Computed values

the reaction [RuCl2(CO)3]2(g) + 8 SiHCl3(g) → Ru2Si3(s) + 5 SiCl4(g) + 6 CO(g) + 8 HCl(g) by ωB97M(2) with measured sublimation enthalpies and rev-vdW-DF2's formation energy of the solid (remark: the same calculation in ωB97M-V missed its lab check) → reaction enthalpy ΔH at T = 298 K 4.88 eV
overall reaction MoBr4(g) + 4 SiH3N(CH3)2(g) = MoSi2(s) + 4 CH3NCH2(g) + 2 SiBr2(g) + 8 H2(g) by CCSD(T) with measured sublimation enthalpies and rev-vdW-DF2's formation energy of the solid → reaction enthalpy ΔH at T = 298 K 3.29 eV